Simulation summary

We ran r2SCAN with HSE06 band edges on Mo_V in maricite-type AgMgVO4 (in equilibrium with the host's decomposition products) (remark: further charges may be stable) and found that its formation energy with Fermi level in mid gap is 0.99 eV.
When F_O in rhombohedral LaOF (in the growth environment that most promotes this defect) is calculated with r2SCAN with HSE06 band edges, the formation energy with Fermi level in mid gap is -1.66 eV.
When Hf on Zr's site in Ca3HfZr2N6 (C2/m) (in the growth that favours it most) is calculated with r2SCAN with HSE06 band edges, the formation energy with Fermi level in mid gap is 0.00 eV.
We ran r2SCAN+rVV10 with HSE06 band edges on Mn_In in tetragonal silver cadmium indium sulfide AgCd2InS4 (I-42m) (in the growth environment that most promotes this defect) and found that its formation energy with Fermi level in mid gap is 0.66 eV.
We ran r2SCAN with HSE06 band edges on N on O's site in rock-salt SrO (Fm-3m) (in the growth that favours it most) and found that its formation energy with Fermi level in mid gap is 1.16 eV.
When Al on Hf's site in Hf3O3N2 (Cm) (site 2a at 0 0 0, in the growth that favours it most) is calculated with r2SCAN with HSE06 band edges (remark: further charges may be stable), the formation energy with Fermi level in mid gap is 1.60 eV.
We ran r2SCAN+rVV10 with HSE06 band edges on Te_Sc in monoclinic ScVTe2O8 (P21/c) (in the growth environment that most promotes this defect) (remark: further charges may be stable) and found that its formation energy with Fermi level in mid gap is 0.51 eV.
We ran r2SCAN with HSE06 band edges on Zr_La in orthorhombic LaTaO4 (in the growth environment that most promotes this defect) (remark: The perfect crystal gains by a distortion that a defect or a carrier set off in another calculation, so it is probably unstable at 0 K, and these numbers are for the undistorted form) and found that its formation energy with Fermi level in mid gap is -1.08 eV.